Formula & Symmetry & Case & Functional & Density of states within about 0.2 eV of the Fermi level [states/eV per atom] & Energy relative to the unstrained cell [meV/atom] & Mean in-plane stress, positive in tension [GPa] \\
\hline
hexagonal O3 Re1 & P6$_3$22 & +3% biaxial strain in the (0001) plane, other dimensions held & RPBE & 0.249 & 22.35 & 10.02 \\